[transition-state theory on r²SCAN+rVV10] OH-terminated amorphous SiO₂ (4.1 OH nm⁻²), reaction [C6H4N3]* + HfCp(NMe2)3 → NMe2* + [C6H4N3]Hf(C5H5)(NMe2)2 (HfCp(NMe2)3 = (cyclopentadienyl)tris(dimethylamido)hafnium) at a full inhibitor layer of benzotriazole (bound by benzotriazole + OH* → C6H4N3* + H2O; 2.1 per nm²), less one molecule per cell,, 1.45 nm² cell, gas at 10 Pa (remark: not checked against measurements; an unconfirmed saddle; one patch of a glass that a learned potential made; the reference layer relaxed to a lower form; the slab has a lower form; with estimated vibrations): base-10 logarithm of the per-site net rate in s⁻¹ at 150 °C, assuming no competing reactions = -4.0, base-10 logarithm of the per-site net rate in s⁻¹ at 250 °C, assuming no competing reactions = -4.2, base-10 logarithm of the per-site net rate in s⁻¹ at 350 °C, assuming no competing reactions = -4.4